Q: What does r2SCAN give for ScGa3Al2N6 in No. 8?
A: The lattice parameter a is 11.70 angstrom, the b lattice parameter is 3.212 angstrom, the c is 7.620 angstrom, the density is 4.691 g/cm3, the mean distance to the closest neighbouring atom is 1.927 angstrom and the angle between the a and c axes of the conventional cell is 104.2 degrees.

Q: What does r2SCAN give for Ni8SnGeSi6 in Amm2?
A: The E_form is -0.3 eV atom⁻¹.